Calculated properties

r2SCAN+rVV10 predicts that the band of the bend of NH bonded to two Si (the higher in wavenumber of 2 such; 2 modes per cell) at the reacting site before the step N-H* + MoCl5 → N-MoCl4* + HCl on β-Si3N4(0001) with 6.0 NH2/nm² and 6.0 NH/nm² (lateral cell size 1.5 nm²) (remark: such values missed their lab check in r2SCAN+rVV10) has a lowest harmonic normal-mode frequency within the band of 1211 cm^-1, an ω_harm (highest mode of the band) of 1227 cm^-1, a harmonic IR band position for out-of-plane polarization of 1226 cm^-1 and a harmonic wavenumber for an electric field parallel to the surface of 1216 cm^-1.
r2SCAN+rVV10 predicts that the band of the antisymmetric C-H stretch of CH3 bonded to Si (2 modes per cell) at the reacting site after the step SiH3CH3(g) → SiH2CH3* + H* (at neighbouring atoms of two dimers in one row (bare Si and bare Ge)) on bare silicon (001) surface with a 2×1 reconstruction (lateral cell size 2.4 nm²) (remark: the product may have lower forms) has a lowest harmonic normal-mode frequency within the band of 3091 cm^-1 and an ω_harm (highest mode of the band) of 3103 cm^-1.
r2SCAN+rVV10 gives the band of the bend of SiH bonded to three Ge (2 modes per cell) at the reacting site before the step Si-H* + SiMe3(NMe2) → Si-SiMe3* + HNMe2 on Si0.5Ge0.5(100)-(2×1), with one H on each dimer atom (1.2 nm² cell) (remark: one random arrangement of the alloy) a lowest harmonic normal-mode frequency within the band of 605 cm^-1 and an ω_harm (highest mode of the band) of 609 cm^-1.
r2SCAN+rVV10 predicts that the band of the bend of OH bonded to two Hf (the higher in wavenumber of 2 such; 2 modes per cell) at the reacting site before the step O-H* + HfBr4 → O-HfBr3* + HBr on hydroxyl-terminated monoclinic HfO2(-111) with 2.3 terminal and 2.3 bridged OH per nm² (lateral cell size 1.3 nm²) (remark: such values missed their lab check in r2SCAN+rVV10) has a lowest harmonic normal-mode frequency within the band of 1080 cm^-1 and an ω_harm (highest mode of the band) of 1089 cm^-1.